The reaction Ru(tmm)(CO)3 → C7H5O3Ru* + H* (by C-H scission; Ru(tmm)(CO)3 = tricarbonyl(trimethylenemethane)ruthenium) at a full inhibitor layer of butyltrihydroxysilane (bound by Si(nBu)(OH)3 → SiC4H11O3* + ½ H2; 5.1 per nm²) on Ru (0001), bare (surface cell area 1.57 nm², p = 10 Pa) was studied in transition-state theory on r²SCAN+rVV10 (remark: not checked against measurements; from a constrained structure, not a true saddle; the final products' energy is unknown; the inhibitors move aside, over an unknown barrier; with estimated vibrations), where its log10(r$_{net}$ / s⁻¹) per site at 150 °C, competing reactions neglected equals -40.9, its log10(r$_{net}$ / s⁻¹) per site at 250 °C, competing reactions neglected equals -33.3 and its log10(r$_{net}$ / s⁻¹) per site at 350 °C, competing reactions neglected equals -28.1. The reaction Mo(CO)6 → Mo(CO)5* + CO* at a full inhibitor layer of thiophene (bound by thiophene → C4H3S* + ½ H2; 3.9 per nm²) on clean TiN(100) surface (surface cell area 1.78 nm², p = 10 Pa) was studied in transition-state theory on r²SCAN+rVV10 (remark: not checked against measurements; from a constrained structure, not a true saddle; its electronic state is in doubt; the inhibitors move aside, over an unknown barrier; with estimated vibrations), where its log10 A (s⁻¹), reaction from the adsorbed state, 250 °C equals 10.6 and its log k (base 10, k in s⁻¹) for the surface reaction from the adsorbed state at 250 °C equals -14.3. Within ωB97M-V//r²SCAN+rVV10, tricarbonyl(trimethylenemethane)ruthenium adsorbed on a full inhibitor layer of phenol (bound by phenol + OH* → C6H5O* + H2O; 4.1 per nm²), less one molecule per cell, on amorphous SiO$_{2}$ with 4.1 OH per 100 Å² of surface (surface cell area 1.45 nm²) (remark: not checked against measurements; one patch of a glass that a learned potential made; the slab has a lower form) is found to have an E$_{ads}$ of the molecule (negative = bound) of -0.72 eV. The reaction Ru(chd)(CO)2* + H2 → Ru(chd)(CO)(H2)* + CO on amorphous HfO2 with 6.7 OH per nm², carrying the product of Ru(chd)(CO)3 → Ru(chd)(CO)2* + CO (1.19 nm² cell, gas at 10 Pa) was studied in transition-state theory on rev-vdW-DF2//r²SCAN+rVV10 (remark: not checked against measurements; one patch of a glass that a learned potential made; with estimated vibrations), where its log k (base 10, k in s⁻¹) for the surface reaction from the adsorbed state at 250 °C equals -2.4. The reaction Hf(NMe2)4 → Hf(NMe2)3* + NMe2* (Hf(NMe2)4 = tetrakis(dimethylamido)hafnium) at a full inhibitor layer of isopropanol (bound by iPrOH → C3H7O* + ½ H2; 3.4 per nm²) on Cu (111), bare (surface cell area 1.48 nm²) was studied in optB88-vdW//r²SCAN+rVV10 (remark: not checked against measurements; from a constrained structure, not a true saddle; the inhibitors move aside, over an unknown barrier), where its ΔE$_{TS}$ (vs. separated reactants) equals 1.47 eV and its activation energy E$_{a}$ referenced to the adsorbed state equals 2.30 eV. The reaction [C4H9S]* + Ru(EtCp)2 → EtCp* + [C4H9S]Ru(EtCp) (Ru(EtCp)2 = bis(ethylcyclopentadienyl)ruthenium) at a full inhibitor layer of butanethiol (bound by BuSH → C4H9S* + ½ H2; 6.1 per nm²) on W (110), bare (surface cell area 1.48 nm², p = 10 Pa) was studied in transition-state theory on optB88-vdW//r²SCAN+rVV10 (remark: not checked against measurements; an inhibitor lifts off the surface, over an unknown barrier; from a constrained structure, not a true saddle; its electronic state is in doubt; with estimated vibrations), where its log k (base 10, k in s⁻¹) for the surface reaction from the adsorbed state at 250 °C equals -63.3.